Task: estimate the RPBE//rev-vdW-DF2 result for the reaction Al(CH3)Cl2* → Al(CH3)Cl* + Cl* on Al-terminated NiAl(100).
Answer: Ea from the adsorbed reactant 0.22 eV and apparent activation energy relative to the gas-phase reactant -1.49 eV

Task: estimate the RPBE//rev-vdW-DF2 result for the reaction Mo(N(CH3)2)4* → Mo(CH3NCH2)(N(CH3)2)3* + H* on Mo(321) precovered with 5.4 CH3 per nm² (1.67 nm² cell) (remark: the layer rearranges into a higher form than its reference, and a lower one may exist; the search may have missed a lower arrangement of the layer; the reactant is unbound in this method, so this means little).
Answer: Ea from the adsorbed reactant 0.63 eV

Q: What does RPBE//rev-vdW-DF2 give for bond cleavage in SiF₂N(CH₃)₂* to yield N(CH₃)₂* and SiF₂* on the Si-terminated HfSi(210) slab (bulk cell with b < c < a)?
A: The Ea from the adsorbed reactant is 0.57 eV.

Task: estimate the RPBE//rev-vdW-DF2 result for the reaction Si2Cl6* → SiCl2SiCl3* + Cl* on Si-terminated NbSi2(10-12) precovered with 5.2 I per nm² (1.53 nm² cell) (remark: DFT didn't follow the whole path; the reactant is unbound in this method, so this means little).
Answer: Ea from the adsorbed reactant 2.08 eV